DFT-PBE run on orthorhombic Ag11CuSn4 (#38), +1.6% isotropic strain within the (001) plane finished: density of states within about 0.4 eV of the Fermi level = 0.277 states/eV per atom, energy relative to the unstrained cell = 1.987 meV/atom, mean in-plane stress, positive in tension = 1.100 GPa